Q: What does ωB97M-V//r2SCAN+rVV10 give for the reaction Al* + TaF5(g) → [1 Ta in Al's place, with 2 F adsorbed]* + AlF3(g) at a top Al atom (originally bonded to 3 O) on clean (0001) facet of α-Al₂O₃ (cell area 1.37 nm²) (remark: not checked against measurements)?
A: The conversion reaction energy is -1.64 eV.

Task: estimate the scalar-relativistic PBE0 result for a neutral Sc atom interacting with a neutral Tl atom in vacuum (lowest state found, E(AB) − E(A) − E(B)) (remark: not checked against measurements).
Answer: two-body interaction energy at 0.7 Å separation 745.7 eV, two-body interaction energy at 0.8 Å separation 447.3 eV and two-body interaction energy at 0.9 Å separation 280.1 eV

Q: What does PBEsol on rescaled r2SCAN geometries give for the C interstitial in cubic gold dialuminide [Fm3̄m] (lowest-energy site, C coordinated by 4 Al and 1 Au, C referenced to diamond) (remark: not checked against measurements)?
A: The energy of solution ΔE_sol (ZPE not included) is 3.33 eV.

Q: What does HSE06 on r2SCAN geometries give for an O atom (bonded to 1 Ga and 3 Zn; 3.12 Å from the defect) at interstitial H (charge -1; as a hydroxyl; nearest metals Zn at 2.4 Å, Zn at 2.5 Å, Zn at 2.7 Å, In at 3.2 Å and Ga at 3.3 Å) in underdense amorphous InGaZnO₄ of density 5.53 g/cm³ (remark: such values missed their lab check; a learned potential made the glass; it may ionize in a larger cell; metals trap two of the electrons, and in HSE06 such forms are almost never as stable as charge +1; includes a lasting rearrangement of the glass)?
A: The nuclear quadrupole coupling constant C_Q of ¹⁷O is 2.22 MHz.

Q: What does r2SCAN meta-GGA give for Ag at the Cu(111)/N-terminated wurtzite AlN(0001̄) coincidence interface (solute replacing Cu, d = 3.0 Å from the interface plane, solute density 1/0.72 nm⁻², coincidence cell 13:9, twist 13.9°, ε(AlN) = -2.2%, -2.2%) (remark: not checked against measurements; an idealized interface, with no sites tried inside the AlN)?
A: The E_seg vs. substitutional solute in bulk Cu (E_seg < 0: segregation favored) is -0.18 eV.

Task: estimate the r2SCAN+SOC result for MnP-type zirconium monotelluride [Pnma] (r²SCAN geometry, b < c < a setting).
Answer: areal ballistic conductance for transport normal to the (111) plane 0.190 ×10¹⁵ S/m²

Task: estimate the r2SCAN+rVV10 result for the reaction O-H* + MoO2Cl2 → O-MoO2Cl* + HCl at a full inhibitor layer of benzotriazole (bound by benzotriazole + OH* → C6H4N3* + H2O; 2.1 per nm²) on a-SiO₂ with an OH site density of 4.1 sites/nm² (supercell area of 1.45 nm²) (remark: not checked against measurements; one patch of a glass that a learned potential made; the slab has a lower form).
Answer: transition-state energy relative to the separated reactants 0.25 eV, ΔE‡ (from the adsorbed state) 1.36 eV, ΔE, separated reactants → adsorbed products -0.10 eV and overall reaction energy, separated reactants to separated products 0.33 eV

Task: estimate the r2SCAN+rVV10 result for the etch step (*N)2SiF2 + HCl(g) → (*N)SiClF2 + *NH (HCl breaking the Si-N back bond; once the site has reacted with 1 HF) on amorphous Si3N4 with 4.3 NH2 and 4.3 NH per nm² (at the Si that starts bonded to F at 1.59, F at 1.61, N at 1.73 and N at 1.75 Å, whose 1.73 Å bond breaks, 1.16 nm² cell) (remark: its edge-sharing tetrahedra may be unusually reactive; one patch of a glass that a learned potential made; one site of one small amorphous model; the surface is metastable, as it has a lower form).
Answer: change Δp in the outward component of the cell's electric dipole moment from the starting surface to the final state with products adsorbed -0.05 e Å

Q: What does vdW-DF2 give for CO2 adsorbed on bare TiN(111), ending in Ti (coverage 1.08 per nm², reacted: split into CO (on Ti) and O (on Ti), 1 C-O bond opened) (remark: the same calculation in r2SCAN+rVV10 missed its lab check; other products may be lower)?
A: The reactive adsorption energy relative to the gas-phase molecule (negative = exothermic) is -5.56 eV.

Task: estimate the RPBE ΔSCF on r2SCAN+rVV10 geometries result for an O atom (bonded to H and C, and to Mo of the surface) of intact adsorbed tBuCOOH on clean Mo(110) (coverage 0.89 × 10¹⁴ cm⁻²) (remark: its lab check passed, but had no case like this).
Answer: BE(O 1s) relative to the Fermi edge with single-line experimental calibration 533.39 eV

Task: estimate the PBEsol ΔSCF on r2SCAN+rVV10 geometries result for a Hf atom (bonded to 4 O, and to 3 O of the surface) of intact adsorbed Hf(OMe)4 on HfO₂ (amorphous, 6.7 surface OH per nm²) (coverage 0.84 × 10¹⁴ cm⁻²) (remark: its lab check passed, but had no case like this; one small patch, and a learned potential made the glass; less sure for a transition metal in a compound).
Answer: Hf 4f7/2 CLS relative to the substrate component 0.68 eV

Task: estimate the DFT (PBEsol) result for a single Ru adatom at a B step (with a triangular microfacet) of Ru(0001), with Co in every third edge site (remark: the same calculation in r2SCAN+rVV10 missed its lab check on metal adatoms; functionals disagree on its spin; the added element's arrangement is assumed).
Answer: step-foot adsorption energy, E_ads = E(slab+atom) − E(slab) − E(atom) -6.826 eV